DFT results

Compound, Space group, Theory, Theoretical minimum direct band gap (G0W0+SOC) [eV], Theoretical offset of the smallest direct gap above the band gap in G0W0 with SOC [eV]
BeGeAs2, Pna21, G0W0@r2SCAN (with r2SCAN's spin-orbit coupling added), 1.58, 0.35